Computed values

r²SCAN+rVV10 predicts that Ba3Na4P4 in Immm has a first-neighbor distance r(P–P) of 2.27 Å, a Na–P nearest-neighbor distance of 2.88 Å and a Ba–P nearest-neighbor distance of 3.29 Å.
r2SCAN predicts that RhCu5 in C2/m has a first-neighbor distance r(Cu–Cu) of 2.52 Å and a Rh–Cu nearest-neighbor distance of 2.56 Å.
r2SCAN gives AlCuPtIr in F-43m an Ir–Cu nearest-neighbor distance of 2.59 Å and a Pt–Al nearest-neighbor distance of 2.59 Å.
r²SCAN+U gives Cr2MnTlO8 in C2/m a Cr–O nearest-neighbor distance of 1.60 Å, a Mn–O nearest-neighbor distance of 1.92 Å and a Tl–O nearest-neighbor distance of 2.85 Å.
r²SCAN+rVV10 predicts that La4NSe2S in P2/m has a La–N nearest-neighbor distance of 2.67 Å, a La–S nearest-neighbor distance of 2.88 Å and a La–Se nearest-neighbor distance of 2.99 Å.
r²SCAN+rVV10 gives LaSrTe2 in R-3m a La–Te nearest-neighbor distance of 3.26 Å and a Sr–Te nearest-neighbor distance of 3.29 Å.
r2SCAN predicts that Pd7Bi2SbAs2 in I4/mmm has a Pd–As nearest-neighbor distance of 2.42 Å, a Pd–Bi nearest-neighbor distance of 2.79 Å and a Pd–Sb nearest-neighbor distance of 2.81 Å.
r2SCAN gives Sn2NiCoLa6 in I4/mmm a La–Co nearest-neighbor distance of 2.52 Å, a La–Ni nearest-neighbor distance of 2.52 Å and a La–Sn nearest-neighbor distance of 3.76 Å.
r²SCAN+rVV10 predicts that BaSb3 in C2/m has a first-neighbor distance r(Sb–Sb) of 2.85 Å and a Ba–Sb nearest-neighbor distance of 3.49 Å.
r2SCAN gives GdRu2CP in Cmcm a Ru–C nearest-neighbor distance of 1.86 Å, a Ru–P nearest-neighbor distance of 2.43 Å and a Gd–C nearest-neighbor distance of 2.64 Å.
r2SCAN predicts that AuNb2Ti in P4mm has a first-neighbor distance r(Nb–Nb) of 2.78 Å, a Ti–Nb nearest-neighbor distance of 2.81 Å and a Ti–Au nearest-neighbor distance of 2.83 Å.
r2SCAN gives Ti3P2 in Pnma a Ti–P nearest-neighbor distance of 2.45 Å.
r²SCAN+U predicts that Nb2CrBa3O9 in P-3m1 has a Nb–O nearest-neighbor distance of 1.99 Å, a Cr–O nearest-neighbor distance of 2.03 Å and a Ba–O nearest-neighbor distance of 2.85 Å.
r2SCAN gives ZnAg2RbF8 in P-1 an Ag–F nearest-neighbor distance of 1.96 Å, a Zn–F nearest-neighbor distance of 2.00 Å and a Rb–F nearest-neighbor distance of 2.70 Å.
r2SCAN gives MoPd6Au in P4/mmm a Mo–Pd nearest-neighbor distance of 2.71 Å, a first-neighbor distance r(Pd–Pd) of 2.71 Å and a Pd–Au nearest-neighbor distance of 2.78 Å.
r2SCAN gives GaPd3Sc2 in P-3m1 a Pd–Ga nearest-neighbor distance of 2.68 Å and a Sc–Pd nearest-neighbor distance of 2.72 Å.
r²SCAN+rVV10 predicts that Y2PIBr in P3m1 has an Y–P nearest-neighbor distance of 2.77 Å, an Y–Br nearest-neighbor distance of 2.94 Å and an Y–I nearest-neighbor distance of 3.11 Å.
r2SCAN gives Au2AgTa in R3m a Ta–Au nearest-neighbor distance of 2.85 Å and an Ag–Au nearest-neighbor distance of 2.93 Å.
r2SCAN predicts that FeZrHfSi2 in C2/m has a Fe–Si nearest-neighbor distance of 2.27 Å, a Hf–Si nearest-neighbor distance of 2.70 Å and a Zr–Si nearest-neighbor distance of 2.75 Å.
r²SCAN+rVV10 predicts that Tl6Hg2Te3 in P-1 has a first-neighbor distance r(Hg–Hg) of 2.89 Å, a Hg–Tl nearest-neighbor distance of 3.05 Å, a Hg–Te nearest-neighbor distance of 3.12 Å and a Tl–Te nearest-neighbor distance of 3.16 Å.
r²SCAN+U+rVV10 predicts that WK2Br2Cl4 in I4/m has a W–Cl nearest-neighbor distance of 2.38 Å, a W–Br nearest-neighbor distance of 2.60 Å and a K–Cl nearest-neighbor distance of 3.27 Å.
r2SCAN gives PtPd4Fe2 in Immm a Fe–Pd nearest-neighbor distance of 2.63 Å, a Fe–Pt nearest-neighbor distance of 2.65 Å and a Pd–Pt nearest-neighbor distance of 2.67 Å.
r2SCAN predicts that Ir3W2B5 in Imm2 has a first-neighbor distance r(B–B) of 1.77 Å, an Ir–B nearest-neighbor distance of 2.16 Å and a W–B nearest-neighbor distance of 2.21 Å.
r2SCAN gives In2PtPd3 in Cmmm a Pd–In nearest-neighbor distance of 2.74 Å and a Pt–In nearest-neighbor distance of 2.81 Å.
r2SCAN gives LaGeF in Cmcm a first-neighbor distance r(Ge–Ge) of 2.48 Å and a La–F nearest-neighbor distance of 2.59 Å.
r2SCAN gives AuKC2 in P4/mmm a first-neighbor distance r(C–C) of 1.24 Å, an Au–C nearest-neighbor distance of 1.98 Å and a K–C nearest-neighbor distance of 3.07 Å.
r2SCAN gives ZnNi2Si in P4/mmm a Ni–Si nearest-neighbor distance of 2.34 Å and a Ni–Zn nearest-neighbor distance of 2.58 Å.
r²SCAN+rVV10 predicts that C10H8CdN6S2 in Cmce has a C–H nearest-neighbor distance of 1.08 Å, a C–N nearest-neighbor distance of 1.19 Å, a C–S nearest-neighbor distance of 1.61 Å and a Cd–N nearest-neighbor distance of 2.24 Å.
r2SCAN gives CsNp3O9 in P6/mmm a Np–O nearest-neighbor distance of 2.07 Å and a Cs–O nearest-neighbor distance of 3.52 Å.
r2SCAN predicts that AlGa4Pd in I4/mcm has a Pd–Al nearest-neighbor distance of 2.48 Å and a first-neighbor distance r(Ga–Ga) of 2.63 Å.
r2SCAN predicts that Mo2Ag6O7ClF3 in P3m1 has a Mo–O nearest-neighbor distance of 1.77 Å, a Mo–F nearest-neighbor distance of 2.09 Å, an Ag–O nearest-neighbor distance of 2.32 Å and an Ag–Cl nearest-neighbor distance of 2.64 Å.
r2SCAN gives Sr2PtGa4Sn2 in I4/mmm a Pt–Ga nearest-neighbor distance of 2.60 Å, a Pt–Sn nearest-neighbor distance of 2.75 Å and a Sr–Sn nearest-neighbor distance of 3.33 Å.